Sc2CrZrS6 (R3) / r2SCAN / avg. Bader vol. (Sc): 10.2 Å3 / avg. Bader vol. (Cr): 10.9 Å3 / avg. Bader vol. (Zr): 12.8 Å3 / avg. Bader vol. (S): 26.9 Å3
NbO₂₄P₆W₃ (P1, triclinic) / r2SCAN+U / avg. Bader vol. (Nb): 8.9 Å3 / avg. Bader vol. (W): 10.8 Å3 / avg. Bader vol. (P): 2.8 Å3 / avg. Bader vol. (O): 16.2 Å3
Al₂BaGa₂Mg (P-3m1, trigonal) / r2SCAN / avg. Bader vol. (Ba): 29.4 Å3 / avg. Bader vol. (Mg): 6.9 Å3 / avg. Bader vol. (Ga): 31.5 Å3 / avg. Bader vol. (Al): 19.9 Å3
La2Pd3As (Fmmm) / r2SCAN / avg. Bader vol. (La): 21.6 Å3 / avg. Bader vol. (Pd): 23.0 Å3 / avg. Bader vol. (As): 23.4 Å3